First-principles data

## tetragonal Zn2SnSiP4 [I-4, #82]
r2SCANh results
volume: 20.6 Å³ per atom

## CaCu5-type YCo5, (30-31) face
r²SCAN results
work function: 3.84 eV